{"formula": "the aqueous cleavage of the In-O bond of In(OH)2(H2O)-OIn(OH)2(H2O) (a cluster model of In2O3) by oxalic acid", "case": "3 further explicit waters, etchant at 1 mol/L, a path on which the metal first binds the new group", "xc": "ωB97M-V/SMD//B3LYP-D4", "remark": "this method missed its lab check; no saddle was found, so a constrained structure stands in for it; includes the metal's uptake of water; the metal may hold too few waters; forms with a further bridge, which can be much lower, were left out", "free energy of the third transition state (In-O bond breaking) with respect to the isolated reactants at 25 °C [kJ mol⁻¹]": -88.9}
{"formula": "aqueous-phase silicon–oxygen bond cleavage by HF in hydrogen silsesquioxane modeled as the SiH3–OSiH3 cluster", "case": "3 further explicit waters, etchant at 1 mol/L, associative path", "xc": "ωB97M-V/C-PCM//B3LYP-D4", "remark": "this method missed its lab check; no saddle was found, so a constrained structure stands in for it", "free energy of the third transition state (Si-O bond breaking) with respect to the isolated reactants at 25 °C [kJ mol⁻¹]": 29.8}